Computed values

Within r2SCAN, TmMo6S8 (R-3) (remark: metallic, and in good metals electrons carry most of the heat) is found to have a Pugh's ratio B/G of 2.10, a longitudinal speed of sound of 5.10 km s⁻¹, a transverse sound velocity of 2.75 km s⁻¹, an average sound speed v_avg of 3.07 km s⁻¹, a Debye temperature (ΘD) of 349 K and a κL,min of 0.86 W/(m·K).